When NiVF4 (space group Pmna) is calculated with r2SCAN+U, the volume is 14.9 Å³/atom.
When MnAl2VSe5 (space group P3m1) is calculated with r2SCAN meta-GGA, the volume is 23.1 Å³/atom.
When Ta4Sn (space group R-3m) is calculated with r2SCAN meta-GGA, the volume is 18.6 Å³/atom.
When CuIrO3 (space group Fd-3m) is calculated with r2SCAN meta-GGA, the volume is 11.3 Å³/atom.